Computed values

Formula & Symmetry & Functional & Result \\
\hline
Ba$_{2}$CaMnN$_{4}$ & Pbca & r2SCAN & saturation magnetization 0.083 T; degree of spin polarisation at the Fermi energy 100 % \\
Na$_{2}$Eu(CO$_{3}$)F$_{3}$ & Pbca & r2SCAN & saturation magnetization 0.56 T \\
Tl3U2PuSe6 & C2/m & r2SCAN+rVV10 & saturation magnetization 0.36 T \\
Co$_{3}$PdN & Pm$\bar{3}$m & r2SCAN & saturation magnetization 1.21 T; degree of spin polarisation at the Fermi energy -82 % \\
MnCoRh$_{2}$ & P4/mmm & r2SCAN & saturation magnetization 1.76 T; degree of spin polarisation at the Fermi energy -36 % \\
CuAl2Cl8 & P21/c & r2SCAN+U+rVV10 & saturation magnetization 0.042 T \\
Li4ZnF7 & Cm & r2SCAN & saturation magnetization 0.098 T; degree of spin polarisation at the Fermi energy -98 % \\
CaTaWO$_{6}$ & P4$_{2}$nm & r2SCAN+U & saturation magnetization 0.10 T \\
Mn$_{4}$Pt$_{15}$Al & P4/mmm & r2SCAN & saturation magnetization 0.71 T; degree of spin polarisation at the Fermi energy 20 % \\
Th2Pt3CuAl4 & P-4m2 & r2SCAN & saturation magnetization 0.019 T; degree of spin polarisation at the Fermi energy -5 % \\
Li$_{2}$Ag$_{3}$PuO$_{6}$ & C2/m & r2SCAN & saturation magnetization 0.076 T \\
Ta$_{3}$Mn$_{4}$Al & P4/mmm & r2SCAN & saturation magnetization 0.56 T; degree of spin polarisation at the Fermi energy -21 % \\
Li$_{11}$Nb$_{12}$O$_{36}$ & P1 & r2SCAN & saturation magnetization 0.018 T \\
TlPt(PO$_{4}$)$_{2}$ & R$\bar{3}$ & r2SCAN & saturation magnetization 0.072 T; degree of spin polarisation at the Fermi energy -58 % \\
Sr$_{4}$FePtO$_{8}$ & Cmmm & r2SCAN+U & saturation magnetization 0.30 T; degree of spin polarisation at the Fermi energy -26 % \\
Eu(H$_{2}$PO$_{4}$)$_{2}$ & P1 & r2SCAN+rVV10 & saturation magnetization 0.52 T \\